{"formula": "n = 2 Ruddlesden–Popper Sr3Ti2O7", "case": "window: 120 400", "xc": "GGA-PBEsol", "phonon frequency ω of the strongest Raman-active mode with 120 < ω < 400 cm⁻¹ [cm⁻¹]": 179, "Raman efficiency of the most intense line between 120 and 400 cm⁻¹ [10⁻⁹ per cm and steradian]": 107.6, "total Raman efficiency S_tot in the 120–400 cm⁻¹ window without LO lines [10⁻⁹ per cm and steradian]": 197.0, "area of the dominant Raman band in the 120–400 cm⁻¹ window normalised to the whole-spectrum area [%]": 17, "frequency of the highest optical mode at q = 0 neglecting LO–TO splitting [cm⁻¹]": 682}